First-principles data

According to r2SCAN+rVV10, Y8ZnP3Te4 in R-3m has a perceptual lightness L* of 58, a CIELAB a* of -2, a b* value of -8 and a colour coordinate C* (CIELAB) of 8.

At the DFT-r2SCAN level, LaScNi2Si4 in Amm2 shows a perceptual lightness L* of 76, a CIELAB a* of 0.00, a b* value of 3 and a colour coordinate C* (CIELAB) of 3.

According to DFT-r2SCAN, Sr2In3 in Cmce has a perceptual lightness L* of 82, a CIELAB a* of 0.00, a b* value of 3 and a colour coordinate C* (CIELAB) of 3.

According to DFT-r2SCAN, EuZn13 in Fm-3c has a perceptual lightness L* of 86, a CIELAB a* of 0.00, a b* value of -1 and a colour coordinate C* (CIELAB) of 1.

According to DFT-r2SCAN, naldrettite (Pd2Sb) has a perceptual lightness L* of 80, a CIELAB a* of 2, a b* value of 4 and a colour coordinate C* (CIELAB) of 5.

According to DFT-r2SCAN, double perovskite Ba2YReO6 has a perceptual lightness L* of 43, a CIELAB a* of -1, a b* value of -6 and a colour coordinate C* (CIELAB) of 6.

At the DFT-r2SCAN level, SrNi5Sn3 in Cmcm shows a perceptual lightness L* of 77, a CIELAB a* of 1, a b* value of 8 and a colour coordinate C* (CIELAB) of 8.

At the DFT-r2SCAN level, Sc3Rh4Sb in R-3m shows a perceptual lightness L* of 72, a CIELAB a* of -5, a b* value of 9 and a colour coordinate C* (CIELAB) of 10.

At the r2SCAN+rVV10 level, Ba3Ga2Sb4 in C2/m shows a perceptual lightness L* of 69, a CIELAB a* of 2, a b* value of -3 and a colour coordinate C* (CIELAB) of 3.

According to r2SCAN+rVV10, Am3Bi in P63/mmc has a perceptual lightness L* of 75, a CIELAB a* of 1, a b* value of 2 and a colour coordinate C* (CIELAB) of 2.

According to r2SCAN+rVV10, TbTe3 in Cmcm has a perceptual lightness L* of 74, a CIELAB a* of 14, a b* value of 21 and a colour coordinate C* (CIELAB) of 26.

According to DFT-r2SCAN, Ti2Rh2Zn3 in C2/m has a perceptual lightness L* of 77, a CIELAB a* of -2, a b* value of 5 and a colour coordinate C* (CIELAB) of 5.

According to DFT-r2SCAN, rock-salt DyP has a perceptual lightness L* of 65, a CIELAB a* of 2, a b* value of 1 and a colour coordinate C* (CIELAB) of 2.

At the DFT-r2SCAN level, Mn5Rh3 in Cmmm shows a perceptual lightness L* of 82, a CIELAB a* of 0.00, a b* value of 0.00 and a colour coordinate C* (CIELAB) of 0.00.

At the DFT-r2SCAN level, Sc4Ir3Pt in P4/mmm shows a perceptual lightness L* of 77, a CIELAB a* of 4, a b* value of 24 and a colour coordinate C* (CIELAB) of 25.

At the DFT-r2SCAN level, Y3Zn3Si2 in Cmcm shows a perceptual lightness L* of 75, a CIELAB a* of 0.00, a b* value of 8 and a colour coordinate C* (CIELAB) of 8.

According to DFT-r2SCAN, Pd8InSn2 in C2/m has a perceptual lightness L* of 79, a CIELAB a* of 1, a b* value of 4 and a colour coordinate C* (CIELAB) of 4.

According to DFT-r2SCAN, GdRh5 in P6/mmm has a perceptual lightness L* of 85, a CIELAB a* of 1, a b* value of 1 and a colour coordinate C* (CIELAB) of 1.

According to DFT-r2SCAN, HfZr3Ir2 in Pmc21 has a perceptual lightness L* of 75, a CIELAB a* of 2, a b* value of 4 and a colour coordinate C* (CIELAB) of 4.

At the DFT-r2SCAN level, Ca2PdGe2 in C2/m shows a perceptual lightness L* of 70, a CIELAB a* of -2, a b* value of -4 and a colour coordinate C* (CIELAB) of 4.

According to DFT-r2SCAN, TiRhPtCu in Pmmm has a perceptual lightness L* of 85, a CIELAB a* of -2, a b* value of -2 and a colour coordinate C* (CIELAB) of 2.

According to DFT-r2SCAN, Fe5Rh4Ir in P4/mmm has a perceptual lightness L* of 79, a CIELAB a* of 1, a b* value of -3 and a colour coordinate C* (CIELAB) of 3.

At the DFT-r2SCAN level, Ca3Au3Al in C2/m shows a perceptual lightness L* of 82, a CIELAB a* of 4, a b* value of 6 and a colour coordinate C* (CIELAB) of 7.

According to DFT-r2SCAN, Zr4RuN2 in Cmcm has a perceptual lightness L* of 76, a CIELAB a* of 1, a b* value of 5 and a colour coordinate C* (CIELAB) of 5.

According to r2SCAN+rVV10, Ba2Ge2Bi in Cmmm has a perceptual lightness L* of 70, a CIELAB a* of -1, a b* value of -4 and a colour coordinate C* (CIELAB) of 4.

According to DFT-r2SCAN, La2Ni6ZnGe in C2/m has a perceptual lightness L* of 82, a CIELAB a* of 0.00, a b* value of 6 and a colour coordinate C* (CIELAB) of 6.

At the DFT-r2SCAN level, TiTa2B6 in P6/mmm shows a perceptual lightness L* of 82, a CIELAB a* of -2, a b* value of 14 and a colour coordinate C* (CIELAB) of 14.

At the DFT-r2SCAN level, ZrPt4Al3 in R-3m shows a perceptual lightness L* of 80, a CIELAB a* of -2, a b* value of 10 and a colour coordinate C* (CIELAB) of 10.

At the DFT-r2SCAN level, La2RuRhB2N2 in P-4m2 shows a perceptual lightness L* of 72, a CIELAB a* of 1, a b* value of 7 and a colour coordinate C* (CIELAB) of 7.

At the DFT-r2SCAN level, Ca2RuZn2 in Immm shows a perceptual lightness L* of 79, a CIELAB a* of 0.00, a b* value of -2 and a colour coordinate C* (CIELAB) of 2.

At the DFT-r2SCAN level, Sc3Rh2Ge3 in Cmcm shows a perceptual lightness L* of 73, a CIELAB a* of 3, a b* value of 0.00 and a colour coordinate C* (CIELAB) of 3.

At the DFT-r2SCAN level, ScZr2Ni3Al3 in Amm2 shows a perceptual lightness L* of 81, a CIELAB a* of -1, a b* value of 3 and a colour coordinate C* (CIELAB) of 4.